{"compound": "tetragonal BaIr₂P₂(1 0 1) slab", "space_group": "I4/mmm", "system": "P termination above Ir", "method": "r²SCAN", "surface energy [J/m²]": 0.91}